With r2SCAN+rVV10//rev-vdW-DF2, we obtain for SiF4 adsorbed on Ru(0001) (remark: the same calculation in rev-vdW-DF2 missed its lab check on binding energies) a ΔG_ads (harmonic approximation, 200 °C, 10 Pa) of 0.74 eV, a ΔG_ads (harmonic approximation, 300 °C, 10 Pa) of 0.94 eV and a ΔG_ads (harmonic approximation, 400 °C, 10 Pa) of 1.15 eV.